Computed values

compound	case	theory	remark	result
amorphous SiO2 with 4.1×10¹⁴ OH/cm²	HfCl4 adsorbed on a full inhibitor layer of HCOOH (bound by HCOOH + OH* → CHO2* + H2O; 4.1 per nm²), less one molecule per cell,, A = 1.45 nm² per cell	r2SCAN+rVV10	one patch of a glass that a learned potential made; the slab has a lower form	d(Cl_ads–H_surf), shortest 2.12 Å; d(Hf_mol···O_inh), shortest 2.24 Å; Δz of the precursor's Hf from the undisturbed layer's top heavy atom, positive above it 1.2 Å; net Bader charge of the adsorbed molecule -0.04 e
amorphous Si3N4 film surface with NH2 and NH site densities of 4.3 and 4.3 nm⁻², respectively	TiCl4 adsorbed on a full inhibitor layer of acetic acid (bound by AcOH + NH2* → C2H3O2* + NH3; 4.3 per nm²), less one molecule per cell,, A = 1.16 nm² per cell	r2SCAN+rVV10	one patch of a glass that a learned potential made; the slab has a lower form	d(Cl_ads–H_surf), shortest 2.25 Å; d(Ti_ads–N_surf), shortest 2.27 Å; d(Ti_mol···O_inh), shortest 2.06 Å; Δz of the precursor's Ti from the undisturbed layer's top heavy atom, positive above it -0.6 Å; net Bader charge of the adsorbed molecule -0.17 e
a-MoO3 surface (4.1 OH nm⁻²) representing the native oxide of molybdenum	MoCl5 adsorbed on a full inhibitor layer of aniline (bound by aniline + OH* → C6H6N* + H2O; 2.7 per nm²), less one molecule per cell,, A = 1.46 nm² per cell	r2SCAN+rVV10	one patch of a glass that a learned potential made	d(Cl_ads–H_surf), shortest 2.38 Å; d(Cl_ads–Mo_surf), shortest 2.66 Å; d(Mo_ads–O_surf), shortest 1.85 Å; Δz of the precursor's Mo from the undisturbed layer's top heavy atom, positive above it -0.9 Å; net Bader charge of the adsorbed molecule -0.38 e
amorphous Al2O3 with 7.2×10¹⁴ OH/cm²	MoCl5 adsorbed on a full inhibitor layer of CF3C2H4SH (bound by CF3C2H4SH + OH* → C3H4SF3* + H2O; 2.7 per nm²), A = 1.11 nm² per cell	r2SCAN+rVV10	one patch of a glass that a learned potential made; the slab has a lower form	d(Cl_ads–H_surf), shortest 2.11 Å; d(Mo_mol···S_inh), shortest 2.50 Å; Δz of the precursor's Mo from the undisturbed layer's top heavy atom, positive above it -2.5 Å; net Bader charge of the adsorbed molecule -0.42 e
4H-SiC(0001), with one OH on each top Si atom	MoOCl4 adsorbed, 0.98 nm² cell	r2SCAN+rVV10	an electron probably moves on adsorption; on the hexagonally stacked one of this polytype's two terraces	d(Cl_ads–H_surf), shortest 2.60 Å; net Bader charge of the adsorbed molecule -0.09 e
NH2/OH/NH-terminated amorphous Si2N2O (1.7, 3.4 and 3.4 groups/nm², respectively)	HfCl4 adsorbed on a full inhibitor layer of (dimethylamino)trimethylsilane (bound by SiMe3(NMe2) + H* → SiC3H9* + C2H7N; 2.5 per nm²), less one molecule per cell,, A = 1.18 nm² per cell	r2SCAN+rVV10	one patch of a glass that a learned potential made; the slab has a lower form	d(Cl_ads–H_surf), shortest 2.47 Å; d(Hf_mol···C_inh), shortest 2.79 Å; d(Hf_ads–O_surf), shortest 2.26 Å; Δz of the precursor's Hf from the undisturbed layer's top heavy atom, positive above it -1.1 Å; net Bader charge of the adsorbed molecule -0.10 e
amorphous HfO2 with 6.7 OH per nm²	MoO2Cl2 adsorbed on a full inhibitor layer of butanethiol (bound by BuSH + OH* → C4H9S* + H2O; 3.3 per nm²), 1.19 nm² cell	r2SCAN+rVV10	one patch of a glass that a learned potential made	d(Cl_ads–H_surf), shortest 2.26 Å; d(O_ads–H_surf), shortest 1.78 Å; d(Mo_mol···S_inh), shortest 2.53 Å; Δz of the precursor's Mo from the undisturbed layer's top heavy atom, positive above it -1.9 Å; net Bader charge of the adsorbed molecule -0.34 e
model Ru native oxide: disordered RuO2 overlayer on Ru(0001), 3.8 OH per nm²	HfCl4 adsorbed on a full inhibitor layer of bis(dimethylamino)dimethylsilane (bound by SiMe2(NMe2)2 + H* → SiC4H12N* + C2H7N; 1.9 per nm²), less one molecule per cell,, A = 1.57 nm² per cell	r2SCAN+rVV10	one patch of a glass that a learned potential made	d(Cl_ads–H_surf), shortest 1.96 Å; d(Hf_ads–O_surf), shortest 2.13 Å; Δz of the precursor's Hf from the undisturbed layer's top heavy atom, positive above it -0.4 Å; net Bader charge of the adsorbed molecule -0.16 e
amorphous TiO2 with 4.1×10¹⁴ OH/cm²	HfCl4 adsorbed on a full inhibitor layer of acetylacetone (enol) (bound by Hacac + OH* → C5H7O2* + H2O; 2.0 per nm²), less one molecule per cell,, A = 1.46 nm² per cell	r2SCAN+rVV10	a better pose may have been missed; one patch of a glass that a learned potential made	d(Cl_ads–H_surf), shortest 2.22 Å; d(Hf_mol···O_inh), shortest 2.30 Å; d(Hf_ads–O_surf), shortest 2.19 Å; Δz of the precursor's Hf from the undisturbed layer's top heavy atom, positive above it -1.9 Å; net Bader charge of the adsorbed molecule -0.10 e
amorphous WO3 with 4.1 OH per nm² (a model of tungsten's native oxide)	MoCl5 adsorbed on a full inhibitor layer of butylphosphonic acid (bound by BuPO3H2 + OH* → PC4H10O3* + H2O; 1.4 per nm²), 1.46 nm² cell	r2SCAN+rVV10	one patch of a glass that a learned potential made	d(Cl_ads–H_surf), shortest 2.05 Å; d(Mo_mol···O_inh), shortest 2.05 Å; Δz of the precursor's Mo from the undisturbed layer's top heavy atom, positive above it -0.2 Å; net Bader charge of the adsorbed molecule -0.14 e